{"formula": "Ca and Hf co-doped wurtzite GaN (16.7% and 16.7% of cation sites, respectively)", "case": "(0001) thin film under 0% biaxial strain, one quasirandom Ga32Ca8Hf8N48 supercell, monodomain state", "xc": "DFT-PBEsol", "remark": "the same calculation in r2SCAN+rVV10 missed its lab check", "effective d33 of a film clamped by its substrate, along the film normal [pm/V]": 6.61}
{"formula": "ZrN", "sg": "Fm-3m", "case": "randomly placed Zr vacancies, 5.8 per 100 lattice sites, or 12% of the Zr sites", "xc": "r²SCAN on PBEsol geometries", "approximate Zr share of the projected DOS at the Fermi level [%]": 81, "approximate N share of the projected DOS at the Fermi level [%]": 19}